We ran HSE06 on Y on La's site next to a vacancy of O in hexagonal La2O3 (P-3m1) (charge -1, spin 1/2, on the O site with 6 La at a mean 2.73 Å, about C1 symmetry, nucleus: La with 7 O at 2.31 to 2.76 Å, 6.74 Å from the atom with the most spin) (remark: this charge is never the stable one; the defect's images may have set the spin's place; the isotropic part lacks core polarization) and found that its isotropic ¹³⁹La hyperfine coupling a is 17.7 MHz and its axial ¹³⁹La hyperfine coupling b (A∥ = a + 2b) is -0.30 MHz.